1. SmAgPb (P63mc), (10-10) surface, 4.2 Å film: PBEsol+SOC (remark: doubtful) density of states N(E) averaged over approximately EF ± 0.2 eV 4.013 states/eV per atom
2. MgYAl4 (No. 164), (10-10) surface, 14.3 Å film: r²SCAN E_vac − EF 3.46 eV
3. Sr3PbO5 (No. 215): r²SCAN mean atomic volume 18.7 Å^3/atom
4. Cu2BiO3 (P21/c): HSE ΔEf -0.68 eV atom⁻¹
5. Pt2PdSn6 (P-3m1): r²SCAN (remark: doubtful: it includes the strain energy of another functional's geometry) ΔEf -0.41 eV atom⁻¹
6. La2CoPtGe4 (No. 38), (110) surface, 4.6 Å film: vdW-DF E_vac − EF 3.43 eV
7. Cd2Hg4Se3S3 (No. 1): Stillinger-Weber (force field) speed of sound (shear waves, polycrystal) 1.895 km s⁻¹, Debye temperature ΘD from the average sound velocity 211.8 K
8. stannite Cu2ZnSnSe4, Cu-site Cd (CdCu), 1 in 8: HSE computed energy of the lowest unoccupied state relative to the highest occupied state 0.000 eV
9. Zr2Ti2N3 (No. 12), (001) surface, 5.1 Å film: HSE density of states N(E) averaged over approximately EF ± 0.2 eV 0.528 states/eV per atom
10. lithium niobate-type MgTiO3: r²SCAN median optical transition energy E_med 6.985 eV
11. InGaNAs (No. 8), (010) surface, 7.4 Å film: HSE computed direct band gap 0.570 eV
12. WMo2S6 (No. 8), atomically thin sheet, 1 layer: mBEEF IP 6.26 eV